First-principles data

formula & case & theory & remark & result \\
\hline
ZnO:Sb (P6_3mc, N_Sb = 5.9×10²⁰ cm⁻³, substitutional on 1.39% of the Zn sublattice) & periodic array of neutral dopants, at the undoped r2SCAN lattice, site symmetry 3m, no spin-orbit coupling & r2SCAN & not checked against measurements; another form is close in energy, and other methods may prefer it & ε$_{F}$ − ε$_{c}$ 0.633 eV \\
gas-phase dissociative attachment (e + BH(NH$_{3}$) → H + B(NH$_{3}$)⁻, anion made up of weakly associated fragments) & - & B2GP-PLYP-D3(BJ)//ωB97X-D3(BJ) & not checked against measurements; a ground state's spin is unsure & thermochemical threshold E$_{th}$(0 K) -0.15 eV \\
aqueous [Al(SO4)(H2O)5]⁺ & octahedral, singlet, ligand bound by 1 sulfuryl O; ligand, in any protonation state: sulfate & ωB97M-V/SMD//B3LYP-D4 with no outer waters & - & Wiberg bond order from Al to the ligand's sulfuryl O 0.48; lowest Al–O(H2O) WBI 0.36; largest Wiberg index between aluminum and any aqua ligand 0.38 \\
the gas-phase reaction [InI]2 → 2 InI & - & a collision-limit estimate on PBE0-D3(BJ) & not checked against measurements & log10 k$_{∞}$ (s⁻¹), upper bound, 200 °C 7.0; log10 k$_{∞}$ (s⁻¹), upper bound, 300 °C 8.7; log10 k$_{∞}$ (s⁻¹), upper bound, 400 °C 9.9 \\
bare Ru(0001) versus amorphous HfO2 with 6.7 OH per nm² & initial uptake of tricarbonyl(1,3-cyclohexadiene)ruthenium with no inhibitor, precursor at 10 Pa & transition-state theory on optB88-vdW//r²SCAN+rVV10 (no better than guessing on published processes) & r2SCAN+rVV10 missed its lab check on sticking probabilities; first steps on ideal surfaces, not a film's selectivity; one patch of a glass that a learned potential made; this approach missed its lab check on selectivity; uptake on Ru(0001) may be too high & log10 of the relative uptake rate on Ru(0001) versus HfO$_{2}$ at 150 °C 9.1; log10 of the relative uptake rate on Ru(0001) versus HfO$_{2}$ at 250 °C 8.4; log10 of the relative uptake rate on Ru(0001) versus HfO$_{2}$ at 350 °C 7.8 \\
MoO$_{2}$Br$_{2}$ + Al → MoO$_{2}$Br + AlBr reaction with all species adsorbed on Mo(321) & - & rev-vdW-DF2 & the barrier may be too low, as DFT didn't follow the whole path & stretched Mo-Br bond length in the TS geometry (bond breaking) 4.98 Å; transition-state Br–Al distance for the bond being formed 2.42 Å; magnitude of the imaginary vibrational wavenumber at the saddle point, slab kept rigid 9 1/cm; transition-state net Bader charge of the adsorbate -1.64 e; ZPE correction to E$_{a}$,fwd -0.01 eV \\
polar o-phase (Pca21) HfO$_{2}$ (011) film with 8 layers of metal ions and vacuum on both sides & polar axis c, with 1 × (O replaced by N on the positive face and O replaced by F on the negative face) per 37 Å² cell & r²SCAN+rVV10 & not checked against measurements & cation layer 7–8 spacing (numbering from the +P face) 1.604 Å \\
the reaction RuCp(CO)* → Ru(Cp)* + CO* on Ru(0001) & - & RPBE//rev-vdW-DF2 & this method puts whole depositions too far uphill & reaction energy at infinite separation of the adsorbed species -0.29 eV \\
H interstitial in 2:2:1 (In:Ga:Zn) amorphous In-Ga-Zn oxide & charge -1, as a hydroxyl whose O is bonded to Zn at 2.07 Å, In at 2.27 Å, In at 2.27 Å, with the next O 1.9 Å from H & r2SCAN & a learned potential made the glass; this method's wavenumbers just missed their lab check & harmonic O-H stretching frequency 3491 1/cm; O-H bond length 0.977 Å; q$_{Bader}$(H) 0.60 e \\
amorphous indium gallium oxide with an atomic In:Ga ratio of 1:5 & O atom (bonded to 3 Ga; 2.91 Å from the defect) at an O vacancy (charge +2; the missing O was bonded to 1 In and 2 Ga; nearest metals Ga at 2.0 Å, In at 2.4 Å, Ga at 2.5 Å, Ga at 3.4 Å and Ga at 3.7 Å) & r2SCAN & such values missed their lab check; a learned potential made the glass; the structure isn't a minimum in HSE06; includes a lasting rearrangement of the glass & nuclear quadrupole coupling constant C_Q of ¹⁷O 6.01 MHz; quadrupolar asymmetry parameter η$_{Q}$ 0.38 \\
NH$_{2}$/NH-terminated β-Si$_{3}$N$_{4}$(0001) (6.0 NH$_{2}$ nm⁻², 6.0 NH nm⁻²) & band of the symmetric N-H stretch of hydrogen-bonded NH2 bonded to Si (one mode per cell) at the reacting site after the step N-H* + HfCp(NMe2)3 → N-Hf(C5H5)(NMe2)2* + HNMe2, 1.5 nm² cell & PBEsol & not checked against measurements; the product may have lower forms; rough, from few k-points & infrared intensity per cell, sum of the two in-plane polarizations 18 km/mol \\
polar orthorhombic Hf$_{0.5}$Zr$_{0.5}$O$_{2}$ whose cation sites are 3.12% Y and 3.12% Gd, with 1.56% of the O sites vacant to compensate & stress-free, one quasi-random Hf15Zr15YGdO63 cell, uniform polarization reversal through the tetragonal structure & r²SCAN+rVV10 & - & mean anion shift relative to the cation sublattice 0.535 Å; path-averaged effective charge of an anion -1.96 e \\
the gas-phase dissociative ionization e⁻ + InF2(NH2) → InF(NH2) + F⁺ + 2 e⁻ & - & B2GP-PLYP-D3(BJ)//ωB97X-D3(BJ) & not checked against measurements & thermochemical threshold E$_{th}$(0 K) 21.94 eV \\
Rh(111) with adsorbed C$_{2}$H$_{2}$ and no other surface species or termination layer & coverage 1.01 per nm², intact & r²SCAN+rVV10 & this method missed its lab check & ΔE$_{ads}$ (negative means binding) -3.10 eV \\
rock salt-type GaN:Er (33.3% of cations) & stress-free, one quasi-random Ga32Er16N48 cell & LDA & the same calculation in r2SCAN+rVV10 missed its lab check & energy above the wurtzite phase 388.6 meV per formula unit \\
N solute at the Ir Σ5(210)[001] STGB (fcc) & interstitial, 6.05 solute atoms per nm² & PBEsol+SOC + Landauer transport & the same calculation in r2SCAN missed its lab check on pure metals' clean boundaries & change in specific resistance relative to the clean grain boundary 0.241 fΩ m²; resistance-area product 0.739 fΩ m²; mean electron reflection probability 59.1 %; area-normalized Landauer conductance 0.7999 ×10¹⁵ S/m² \\